* C$_{23}$H$_{32}$O$_{6}$ [P1, #1]: r²SCAN+rVV10 ⟨q$_{Bader}$⟩(C) 0.17 e, ⟨q$_{Bader}$⟩(H) 0.10 e, ⟨q$_{Bader}$⟩(O) -1.21 e
* MnGaAm$_{3}$S$_{7}$ [P6$_{3}$, #173]: r2SCAN ⟨q$_{Bader}$⟩(Mn) 1.24 e, ⟨q$_{Bader}$⟩(Ga) 1.31 e, ⟨q$_{Bader}$⟩(Am) 1.77 e, ⟨q$_{Bader}$⟩(S) -1.12 e
* Na$_{4}$Mg$_{3}$H$_{10}$ [I4/mmm, #139]: r2SCAN ⟨q$_{Bader}$⟩(Na) 0.87 e, ⟨q$_{Bader}$⟩(Mg) 1.66 e, ⟨q$_{Bader}$⟩(H) -0.85 e
* Mg2Ag5Ga4 [Immm]: r2SCAN ⟨q$_{Bader}$⟩(Mg) 1.53 e, ⟨q$_{Bader}$⟩(Ag) -0.41 e, ⟨q$_{Bader}$⟩(Ga) -0.25 e